{"formula": "BaAgGa3", "sg": "I4mm", "case": "+2.4% biaxial strain in the (001) plane, other dimensions held", "xc": "DFT-PBEsol", "softest optical mode frequency at q = 0 (negative if unstable) [1/cm]": 62.17}
{"formula": "GaGeP", "sg": "P3m1", "xc": "DFT-r2SCAN", "remark": "without LO-TO splitting", "top zone-centre optical mode [1/cm]": 378}
{"formula": "Al2CS", "sg": "P-4m2", "xc": "DFT (LDA)", "remark": "doubtful: it includes the strain energy of another functional's geometry", "formation energy per atom [eV/atom]": -0.61}
{"formula": "CoCu4In", "sg": "F-43m", "xc": "PBEsol+DMFT", "remark": "not the ground state", "highest long-lived on-site d-electron moment in the paramagnetic (PM) phase [Bohr magnetons]": 1.183, "largest instantaneous d-electron local moment [Bohr magnetons]": 1.688, "mass enhancement m*/m": 3.117}
{"formula": "ordered Cs0.2Rb0.8F", "sg": "C2/m", "xc": "DFT (LDA)", "remark": "doubtful: it includes the strain energy of another functional's geometry", "formation energy per atom [eV/atom]": -2.85}
{"formula": "ordered Ta0.5Nb0.5Si2", "sg": "Cm", "xc": "PET-MAD-S 1.6 (machine-learned potential)", "remark": "doubtful: the cell is unstable against strain in DFT", "bulk modulus [GPa]": 121}
{"formula": "RbTcF6", "sg": "Fm-3m", "case": "+3% biaxial strain in the (110) plane", "xc": "PET-OMat-S (machine-learned potential)", "volume per atom [A^3/atom]": 26.9}
{"formula": "In2Ga2N3Sb", "sg": "R3m", "xc": "HSE12", "calculated band gap [eV]": 0.00}
{"formula": "Zr3MnO", "sg": "Pm-3m", "case": "-3% uniaxial strain along [110], other dimensions held", "xc": "DFT-PBEsol", "DOS within ~0.2 eV of EF [states/eV per atom]": 0.838, "degree of spin polarisation around EF [%]": -16.08, "maximum atom-resolved spin moment [Bohr magnetons]": 3.268, "E_strain [meV per atom]": 10.93, "uniaxial stress σ (positive in tension) [GPa]": -7.020}
{"formula": "MoRu3Si4", "sg": "R3", "xc": "DFT-HSE06", "DOS within ~0.2 eV of EF [states/eV per atom]": 0.391, "Voigt–Reuss–Hill shear modulus [GPa]": 99.00, "Hill-averaged Young's modulus [GPa]": 260.7, "C11 [GPa]": 419.1, "C12 [GPa]": 158.7, "C13 [GPa]": 126.1}
{"formula": "Au4PdSn3", "sg": "Pmm2", "xc": "DFT-r2SCAN", "DOS within ~0.2 eV of EF [states/eV per atom]": 0.390}
{"formula": "MnCo2Al3", "sg": "P4/mmm", "xc": "DFT-PBEsol", "DOS within ~0.2 eV of EF [states/eV per atom]": 0.502, "degree of spin polarisation around EF [%]": -19.20, "Voigt–Reuss–Hill shear modulus [GPa]": 108.8, "Hill-averaged Young's modulus [GPa]": 270.4, "C11 [GPa]": 301.2, "C12 [GPa]": 116.3}
{"formula": "SrLaNi4", "sg": "F-43m", "xc": "vdW-DF2", "formation energy per atom [eV/atom]": -0.28}
{"formula": "Y2Cu3Si", "sg": "R-3m", "xc": "DFT-PBEsol", "remark": "without LO-TO splitting", "top zone-centre optical mode [1/cm]": 264}
{"formula": "In2GaTe3", "sg": "P-3m1", "xc": "SCAN", "remark": "doubtful: it includes the strain energy of another functional's geometry", "formation energy per atom [eV/atom]": -0.27}
{"formula": "Nb3VO10", "sg": "Pm", "xc": "DFT (LDA)", "remark": "doubtful: it includes the strain energy of another functional's geometry", "formation energy per atom [eV/atom]": -2.79}
{"formula": "In2Al4P3Sb3", "sg": "P3m1", "xc": "OFR2", "calculated band gap [eV]": 0.00}
{"formula": "InSiTe3", "sg": "P-31m", "xc": "rVV10", "formation energy per atom [eV/atom]": -0.18}
{"formula": "Tl2Cu6SeS3", "sg": "Cm", "xc": "DFT-r2SCAN", "electron effective mass [mₑ]": 0.38}
{"formula": "Zr4GaSiC2", "sg": "P-6m2", "xc": "DFT-HSE06", "volume per atom [A^3/atom]": 16.4}
{"formula": "BeHgZn2S4", "sg": "R3m", "case": "+0.75% uniaxial strain along [1-100]", "xc": "DFT-PBEsol", "E_strain [meV per atom]": 0.259, "uniaxial stress σ (positive in tension) [GPa]": 0.575}
{"formula": "Au3Ag2", "sg": "Immm", "xc": "HSE12", "volume per atom [A^3/atom]": 17.6}
{"formula": "α-iron disilicide", "case": "+1% uniaxial strain along [001]", "xc": "DFT-HSE06", "softest optical mode frequency at q = 0 (negative if unstable) [1/cm]": 230.4}
{"formula": "Ti3Ag5", "sg": "Amm2", "xc": "SCAN+rVV10", "DOS within ~0.4 eV of EF [states/eV per atom]": 0.676, "degree of spin polarisation around EF [%]": 10.78, "maximum atom-resolved spin moment [Bohr magnetons]": 1.082, "enthalpy of mixing ΔH_mix with respect to pure P63/mmc titanium and P63/mmc silver [meV per atom]": 38.41}